formula & symmetry & method & result \\
\hline
Ga6N3PAs2 & #156 & PET-OMAD-S (machine-learned potential) & softest optical mode frequency at q = 0 (negative if unstable) 23.27 cm-1 \\
Y4AlS3 & #139 & HSEsol & compression modulus 85 GPa \\